First-principles data

Crystal	Symmetry	Theory	Remark	Mixing enthalpy (reference states: C and Si, both in space group Fd-3m) [meV atom⁻¹]
Si5C3	P-43m	DFT-PBEsol	-	155.8
3C-silicon carbide	-	DFT-PBE	doubtful: it includes the strain energy of another functional's geometry	-186.1